## KSeO4 (space group P-1, triclinic), +2.25% uniaxial strain along [100], other dimensions held
PET-MAD-S 1.6 (machine-learned potential) results
E_strain: 0.741 meV/atom
uniaxial normal stress (compression negative): 0.601 GPa

## rhombohedral perovskite NbKO3, -4.5% biaxial strain in the (11-20) plane, other dimensions held
r2SCAN results
E_strain: 63.97 meV/atom
⟨σ∥⟩ (tension positive): -20.89 GPa

## Lu3O (space group P63/mcm), +1.6% biaxial strain in the (10-10) plane, other dimensions held
r2SCAN results
remark: doubtful
E_strain: 6.022 meV/atom

## Cu2B2S3Se (space group Pc, monoclinic), -1.5% uniaxial strain along [100]
PET-MAD-S 1.6 (machine-learned potential) results
E_strain: 1.696 meV/atom
uniaxial normal stress (compression negative): -2.374 GPa

## YGe2TaO8 (space group I-4m2, tetragonal), +4.5% uniaxial strain along [001], other dimensions held
CHGNet 0.3.0 (machine-learned potential) results
E_strain: 27.81 meV/atom
uniaxial normal stress (compression negative): 15.64 GPa

## InSiTe3 (space group P-31m, trigonal), +1% biaxial strain in the (0001) plane
r²SCAN+D3(BJ) results
E_strain: 1.945 meV/atom
⟨σ∥⟩ (tension positive): 0.985 GPa

## 2H beta-GaSe, -0.5% uniaxial strain along [0001]
SevenNet-0+D3(BJ) (machine-learned potential) results
E_strain: 0.082 meV/atom
uniaxial normal stress (compression negative): -0.213 GPa

## Hf2FeCo6 (space group C2/m), +3% biaxial strain in the (010) plane, other dimensions held
PET-OMat-S (machine-learned potential) results
E_strain: 24.47 meV/atom
⟨σ∥⟩ (tension positive): 9.643 GPa

## Al2In3P5 (space group C2/m, monoclinic), +2.4% biaxial strain in the (001) plane
PET-OMat-S (machine-learned potential) results
E_strain: 9.852 meV/atom
⟨σ∥⟩ (tension positive): 3.299 GPa

## ReVMo2Te8 (space group Imm2, orthorhombic), +2% biaxial strain in the (010) plane
r²SCAN+rVV10 results
remark: doubtful: two programs disagree under rev-vdW-DF2
E_strain: 9.231 meV/atom

## Cd3HgS2Se2 (space group R3m), -0.8% biaxial strain in the (11-20) plane
r2SCAN results
E_strain: 1.025 meV/atom
⟨σ∥⟩ (tension positive): -0.636 GPa

## hcp Ni (space group P6_3/mmc, hexagonal), +0.75% shear strain between [0001] and [1-100]
SevenNet-l3i5 (machine-learned potential) results
E_strain: 0.127 meV/atom
shearing stress (τ): 0.496 GPa

## cinnabar CdTe (space group P3121), +2.4% shear strain between [11-20] and [0001]
PET-MAD-S 1.6+D3(BJ) (machine-learned potential) results
E_strain: 0.889 meV/atom
shearing stress (τ): 0.411 GPa

## Mo3Ti4 (space group Cm, monoclinic), -1% biaxial strain in the (010) plane
PET-MAD-S 1.6 (machine-learned potential) results
E_strain: 1.925 meV/atom
⟨σ∥⟩ (tension positive): -1.945 GPa

## Ta2Se (space group P4/nmm), -3% biaxial strain in the (001) plane
r²SCAN+D3(BJ) results
remark: doubtful
E_strain: 39.09 meV/atom

## TiO2(B) (space group C2/m), +1% uniaxial strain along [100], other dimensions held
r2SCAN results
E_strain: 0.928 meV/atom
uniaxial normal stress (compression negative): 2.992 GPa